Within r2SCAN+rVV10, the reaction N2H4(g) → NH2* + NH2* (dissociative adsorption; NH2 goes to the In rest atom and NH2 to the In adatom) at an adatom and the nearest rest atom (bare In and bare In) on bare InN(0001)-2×2 surface with In adatoms (surface supercell of 1.30 nm²) is found to have a final-state N–In bond length (shorter of the two bonds formed) of 2.20 Å and a larger of the two new nitrogen–indium bond lengths in the product structure of 2.25 Å.